{"compound": "Ga4Al4P3As5", "space_group": "Cm", "method": "HSE06", "calculated lowest direct bandgap [eV]": 2.340}
{"compound": "BaTeSe₂", "space_group": "P4mm, tetragonal", "system": "+1% biaxial strain in the (001) plane", "method": "r2SCAN", "lattice parameter a [angstrom]": 5.467, "c-axis lattice parameter [angstrom]": 4.335, "ρ_calc [g/cc]": 5.420, "mean nearest-neighbour (NN) spacing [angstrom]": 2.975, "shortest Se–neighbor distance in the first coordination shell [angstrom]": 2.809, "largest Se–ligand distance in the first coordination shell [angstrom]": 2.809}
{"compound": "MgHgTe2", "space_group": "Pmn21", "system": "at 2 GPa", "method": "HSE06", "largest Hg–ligand distance in the first coordination shell [angstrom]": 2.809, "volume change [%]": -4.564}
{"compound": "PbZn₃Se₃Te", "space_group": "R3m, rhombohedral", "system": "on the lattice of CdZn3Se3Te", "method": "PET-OMAD-S (machine-learned potential)", "remark": "without LO-TO splitting", "highest-frequency Γ mode without LO–TO splitting [1/cm]": 247}
{"compound": "SnZr₂S₃Se₃", "space_group": "P3m1, trigonal", "method": "MACE-MPA-0+D3(BJ) (machine-learned potential)", "volume per atom [A^3/atom]": 23.4}
{"compound": "MgCuF₄", "space_group": "P2₁/c, monoclinic", "system": "on the lattice of MgAgF4", "method": "PBEsol", "remark": "doubtful: two programs disagree under PBEsol", "calculated band gap [eV]": 0.61}
{"compound": "elemental antimony (Sb)", "space_group": "I4/mmm, tetragonal", "method": "LDA (VWN)", "DOS near EF (about ±0.2 eV) [states/eV per atom]": 0.679, "mean Fermi speed [10⁵ m/s]": 13.63}
{"compound": "PdCu₄Sn", "space_group": "F-43m, cubic", "method": "MS1", "ΔHf [eV per atom]": -0.09}
{"compound": "ZrTi2AgN", "space_group": "P4/mmm", "method": "vdW-DF3-opt2", "volume per atom [A^3/atom]": 15.2}
{"compound": "Fe2P-type Pt₂Ge", "method": "LAK", "remark": "doubtful: it includes the strain energy of another functional's geometry", "ΔHf [eV per atom]": -0.35}
{"compound": "CaSnTeO6", "space_group": "P312", "method": "TPSS", "ΔHf [eV per atom]": -1.86}
{"compound": "NaPSe2", "space_group": "R-3m", "system": "on the lattice of NaAsSe2", "method": "HSE06", "mean nearest-neighbour (NN) spacing [angstrom]": 2.751, "average distance from the P site to its 6 nearest neighbors [angstrom]": 2.644}
{"compound": "PdIn₂", "space_group": "Fm-3m, cubic", "method": "MACE-MPA-0 (machine-learned potential)", "B0 [GPa]": 67}
{"compound": "Sc2HfLi", "space_group": "P4/mmm", "method": "OFR2", "DOS near EF (about ±0.2 eV) [states/eV per atom]": 1.217, "mean Fermi speed [10⁵ m/s]": 2.139}
{"compound": "Si2CGe", "space_group": "P3m1", "system": "+1.6% biaxial strain in the (0001) plane", "method": "PBEsol", "calculated band gap [eV]": 0.00}
{"compound": "Mo3In", "space_group": "P4/mmm", "system": "on the lattice of Ta3In", "method": "r2SCAN", "DOS near EF (about ±0.2 eV) [states/eV per atom]": 0.664, "mean Fermi speed [10⁵ m/s]": 3.356, "intraband plasma frequency ωp (isotropic average) [eV]": 3.797, "unscreened plasma energy in the basal plane [eV]": 4.221, "c-axis Drude plasma frequency [eV]": 2.761, "bulk resistivity × MFP, directional mean [10⁻¹⁶ Ω m²]": 15.99}